Calculations on the reaction CHCHCHCCH* + O* → CHCCHCHC* + OH* on Cu(111) with r2SCAN+rVV10//rev-vdW-DF2 (remark: the same calculation in rev-vdW-DF2 missed its lab check) yield an ETS − EIS, with the reactants adsorbed separately as the initial state of 1.08 eV.
With r2SCAN+rVV10//rev-vdW-DF2, we obtain for the reaction Rh(CH2CHCH2)3* + O* → Rh(CH2CHCH2)2* + CH2CHCH2O* on Rh(111) precovered with 5.7 CO per nm² (supercell area of 1.57 nm²) (remark: the same calculation in rev-vdW-DF2 missed its lab check on clean surfaces' barriers; an adsorbed state may be short-lived; the barrier may be too low, as DFT didn't follow the whole path; DFT didn't follow the whole path; the slab's lower magnetic state isn't used) an ETS − EIS, with the reactants adsorbed separately as the initial state of 1.69 eV.
With RPBE//rev-vdW-DF2, we obtain for the Langmuir–Hinshelwood step NH3* + F* → NH2* + HF* on the (211) surface of Ir precovered with 12.8 F per nm² (supercell area of 1.09 nm²) (remark: the layer rearranges into a higher form than its reference, and a lower one may exist) an ETS − EIS, with the reactants adsorbed separately as the initial state of 1.68 eV.
With r2SCAN+rVV10//rev-vdW-DF2, we obtain for the reaction MoO2(acac)2* + O* → MoO2(acac)* + CH3C(O)2CHC(CH3)O* on Mo(110) precovered with 4.6 O per nm² (1.75 nm² cell, acac: acetylacetonate) (remark: the same calculation in rev-vdW-DF2 missed its lab check on clean surfaces' barriers; the barrier may be too high, as the path starts above the reactants' lowest state; the path may rise further; only an estimate, as no saddle converged) an ETS − EIS, with the reactants adsorbed separately as the initial state of 3.03 eV.
Calculations on the reaction Co(EtCp)* + H* → Co* + EtCpH* on Co/Si-terminated CoSi2(110) (EtCpH: 1-ethylcyclopentadiene) with optB88-vdW//rev-vdW-DF2 (remark: the same calculation in rev-vdW-DF2 missed its lab check) yield an ETS − EIS, with the reactants adsorbed separately as the initial state of 1.02 eV.
With optB88-vdW//rev-vdW-DF2, we obtain for the HfNI2 + H → HfNI + HI reaction with all species adsorbed on Hf/N-terminated HfN(100) (remark: the same calculation in rev-vdW-DF2 missed its lab check; close to its periodic image, so may depend on the cell's size; freeing the products takes more than this barrier; the path's real top is probably higher; only an estimate, as no saddle converged; a reactant or product has no intact minimum) an ETS − EIS, with the reactants adsorbed separately as the initial state of 3.18 eV.
Calculations on the reaction SiH4* + Cl* → SiH3* + HCl* on Si-terminated MnP-type RhSi(011) (axes b < a < c) precovered with 8.8 Cl per nm² (supercell area of 1.58 nm²) with rev-vdW-DF2 (remark: this method missed its lab check on clean surfaces' barriers; DFT didn't follow the whole path) yield an ETS − EIS, with the reactants adsorbed separately as the initial state of 0.90 eV and a reverse Ea relative to isolated adsorbed products of 1.36 eV.
Calculations on the reaction ZrBr4* + AlCl2* → AlBrCl2* + ZrBr3* on Al-terminated D023-ZrAl3(110) with RPBE//rev-vdW-DF2 yield an ETS − EIS, with the reactants adsorbed separately as the initial state of 0.80 eV.
With r2SCAN+rVV10//rev-vdW-DF2, we obtain for the reaction Rh(CH2CHCH2)(CO)2* + H* → Rh(CO)2* + CH3CHCH2* on Al/Rh-terminated RhAl(110) precovered with 7.9 H per nm² (1.01 nm² cell) (remark: the same calculation in rev-vdW-DF2 missed its lab check on clean surfaces' barriers; the barrier may be too low, as DFT didn't follow the whole path; DFT didn't follow the whole path) an ETS − EIS, with the reactants adsorbed separately as the initial state of 0.89 eV.
With r2SCAN+rVV10//rev-vdW-DF2, we obtain for the reaction Ru(chd)(CO)3* + O* → Ru(CO)3* + cyclo[CH(O)CH2CH2CHCHCH]* on Ru(10-15) (chd: 1,3-cyclohexadiene) (remark: the same calculation in rev-vdW-DF2 missed its lab check; the barrier may be far too high, as the path may not begin at the reactant's lowest pose; only an estimate, as no saddle converged) an ETS − EIS, with the reactants adsorbed separately as the initial state of 3.17 eV.
With rev-vdW-DF2, we obtain for the reaction TiCpCl3* + H* → TiCpCl2* + HCl* on Si/Ti-terminated Ti5Si3(0001) (remark: this method missed its lab check; the program warned about an electronic state; the path's real top is probably higher; only an estimate, as no saddle converged) an ETS − EIS, with the reactants adsorbed separately as the initial state of 1.71 eV.